Calculated properties

Formula	System	Method	Remark	Result
gaseous ScCl2	name: scandium dichloride	r2SCAN-D4//ωB97X-D3(BJ)	not checked against measurements; an electronic state is unsure; not a one-electron transition, so may not be a spectrum's first strong band	anion VDE 1.45 eV
a 2-atom Co cluster on Ru(0001), with a full layer of H in fcc hollows	lowest form found, including any reaction with the surface	r2SCAN+rVV10	this method missed its lab check; it reacts with the surface, and a lower structure may well be missing	binding energy per atom relative to isolated adatoms (positive = bound) 0.65 eV; E_bind per atom, free-atom reference (positive = stable) 3.81 eV
a 5-atom Mo cluster on α-cristobalite SiO2(101) with 4.9 single silanols per nm²	lowest heaped or upright form	r2SCAN+rVV10	may include a change of the surface itself	shortest intracluster Mo–Mo distance 2.23 Å; minimum distance to surface O atoms 2.13 Å; overall charge state of the cluster from Bader charge analysis 0.88 e; Hirshfeld-partitioned net spin moment on the supported cluster 0.0 μ_B; adhesion energy relative to the free cluster frozen in its supported geometry (positive = bound) 2.93 eV
oxidative reaction of CH3C(O)OOH with the Si–H bond of Si(SiH3)2(OH)–H (a molecular model of silicon) in aqueous medium	3 further explicit waters, etchant at 1 mol/L, multistep oxidation	LC-ωPBE-D3(BJ)/SMD//B3LYP-D4	this method missed its lab check	Gibbs free energy of activation ΔG‡ at 25 °C for the greatest climb from the reactants or any previously reached minimum 113.4 kJ/mol; log10 of the Eyring rate constant per bond (s⁻¹) at 25 °C and 1 M etchant -7.1
amorphous indium gallium zinc oxide with an atomic ratio of In:Ga:Zn = 1:3:2	O atom (bonded to 2 Ga and 1 Zn; to 2 Ga and 2 Zn without the defect; 3.82 Å from the defect) at an O vacancy (charge +2; the missing O was bonded to 1 In, 1 Ga and 1 Zn; nearest metals Zn at 1.7 Å, Ga at 2.0 Å, In at 2.3 Å, Ga at 2.6 Å and Ga at 2.8 Å)	LAK on r2SCAN geometries	such values missed their lab check; a learned potential made the glass	¹⁷O QCC (C_Q) 5.05 MHz
(110) surface of Ag	-	r2SCAN+rVV10	-	vacuum work function 4.19 eV
the reaction Mo(N(CH3)2)4(g) + 6 SiH2Cl2(g) → MoSi2(s) + 4 SiHCl3(g) + 4 CH3NCH2(g) + 6 H2(g)	-	r2SCAN+rVV10//rev-vdW-DF2	this method missed its lab check, putting depositions too far uphill	ZPE-uncorrected reaction energy (electronic energies only) 1.72 eV; free energy change of the reaction at 200 °C, 1 bar of each gas -3.24 eV; free energy change of the reaction at 300 °C, 1 bar of each gas -4.10 eV; free energy change of the reaction at 400 °C, 1 bar of each gas -4.98 eV
abstraction reaction In(CH3)3 + CH3 → In(CH2)(CH3)2 + CH4 in the gas phase	-	r2SCAN-D4//ωB97X-D3(BJ)	-	298 K reaction enthalpy -18.4 kJ/mol
amorphous indium gallium zinc oxide with an atomic ratio of In:Ga:Zn = 2:2:1	O atom (bonded to 2 In and 2 Ga at 1.88 to 2.40 Å), defect-free, quenched sample 4	LAK on r2SCAN geometries	such values missed their lab check; a learned potential made the glass; the sign means little, as η is near 1	¹⁷O QCC (C_Q) -1.28 MHz
indium zinc oxide (amorphous, 2 In per 1 Zn)	In atom (bonded to 6 O at 2.15 to 2.27 Å), defect-free, quenched sample 2	r2SCAN meta-GGA	such values missed their lab check, which had only other elements; a learned potential made the glass	¹¹⁵In NMR quadrupolar coupling parameter C_Q 97 MHz; quadrupolar asymmetry parameter ηQ 0.67
beta-silicon nitride	Mg(Si)-O(N) complex, charge 0, spin 1/2, on the N site with 3 Si at a mean 1.74 Å, about C1 symmetry	PBEsol on HSE06 geometries	-	net spin magnetization summed over all Mg sites 0.00 electrons; net spin magnetization summed over all N sites 0.98 electrons; net spin magnetization summed over all O sites 0.00 electrons; net spin magnetization summed over all Si sites 0.02 electrons
aqueous cleavage of the Si-N bond of Si(NH2)2F-NHSiH3 (a cluster model of silicon nitride) by water (helped by acetic acid)	3 further explicit waters, etchant at 1 mol/L, associative path	LC-ωPBE-D3(BJ)/SMD//B3LYP-D4	this method missed its lab check; probably overstates the barrier, as another protonated group would leave first; ωB97M-V's Si-N barriers are far below those from measured etch rates	free energy of activation ΔG_act (25 °C, max. rise from reactants or any prior minimum, even off-path) 34.8 kJ/mol; log10 of the Eyring rate constant per bond (s⁻¹) at 25 °C and 1 M etchant 6.7
vacuum-separated ZrO2 (001) slab containing 6 cation planes and constructed from the non-centrosymmetric orthorhombic structure (space group Pca2_1)	polar axis c, 1×2 cell, with 2 × (OH⁻ added on the positive face and H⁺ added on the negative face), doped with 1 Sr for Zr and 1 O vacancy per 53 Å² cell, dopants in the outermost cation layer at the polarization's negative face	PBEsol on r2SCAN+rVV10 geometries	the same calculation in r2SCAN+rVV10 missed its lab check	segregation energy from the film's middle (negative if favorable) -1.414 eV per Sr
vacuum-separated HfO2 (010) slab containing 8 cation planes and constructed from the non-centrosymmetric orthorhombic structure (space group Pca2_1)	polar axis c, in-plane lattice relaxed, with areas as cut, bare	r2SCAN on r2SCAN+rVV10 geometries	not checked against measurements	surface energy σ (mean of both faces) 2.06 J/m^2; excess energy over the monoclinic bulk crystal (space group P21/c) 485.5 meV per cation; energy of the parent bulk crystal relative to the bulk monoclinic (P21/c) phase 61.7 meV per cation; vacuum-level difference ΔE_vac between the two sides (absolute value) 0.00 eV
gas-phase reaction Al(C2H5)2(dmap) → AlH(C2H5)(dmap) + C2H4	dmap: 1-dimethylamino-2-propoxide	transition-state theory on r2SCAN-D4//PBE0-D3(BJ) with Lindemann falloff	the same calculation in ωB97M-V missed its lab check on main-group rates	lg(k/s⁻¹) at 300 °C in 100 Pa of N2 -4.3
H3PO4-facilitated splitting of the Si–N linkage of Si(NH2)F2-NH2 (a molecular model of silicon nitride) by water in aqueous media	3 further explicit waters, etchant at 1 mol/L, associative path	PBE0-D3(BJ)/SMD//B3LYP-D4	this method missed its lab check	G(reactant complex) − G(separated reactants) at 25 °C 12.5 kJ/mol; Gibbs free energy of the first transition state (Si-O bond formation and H transfer) relative to the separated reactants at 25 °C 20.6 kJ/mol; free-energy difference at 25 °C (first intermediate, an adduct, minus separated reactants) -20.1 kJ/mol; Gibbs energy ΔG of transition state 2 (transfer of hydrogen) relative to the infinitely separated reactants at 25 °C -19.9 kJ/mol; free energy of intermediate 2 (an adduct) with respect to the isolated reactants at 25 °C -57.8 kJ/mol; Gibbs free energy of TS3 (Si-O bond formation) relative to the separated reactants at 25 °C -32.8 kJ/mol